DFT results

- clean (0001) surface of ruthenium in comparison with amorphous Al2O3 bearing 7.2 OH per square nanometer, initial uptake of bis(ethylcyclopentadienyl)ruthenium after the inhibitor (dimethylamino)trimethylsilane (100 Pa; a full layer wherever it stays), gas-phase precursor at a pressure of 10 Pa: transition-state theory on optB88-vdW//r2SCAN+rVV10 (no better than guessing on published processes) (remark: r2SCAN+rVV10 missed its lab check on sticking probabilities; first steps on ideal surfaces, not a film's selectivity; one patch of a glass that a learned potential made; the slab has a lower form; this approach missed its lab check on selectivity; uptake on Ru(0001) is rough) log10(R_Ru(0001)/R_Al2O3) for uptake at 150 °C 32.8